Crystal  Symmetry  Case  Method  Result
Ga5PAs4  #119  +1.6% biaxial strain in the (001) plane, other dimensions held  HSE06 hybrid DFT  mean nearest-neighbour (NN) spacing 2.462 Å; minimum first-shell coordination distance d_min of Ga 2.424 Å; longest Ga–neighbour distance in the first coordination sphere 2.479 Å
2H-TaS2  -  +3% uniaxial strain along [1-100], other dimensions held  rVV10  wavenumber of the lowest-lying optical phonon at the Brillouin zone centre (negative if imaginary) 23.42 cm⁻¹